La2Rh2Zn15 (R-3m), (0001) surface | DFT-r2SCAN | surface energy per unit area: 1.10 J m⁻²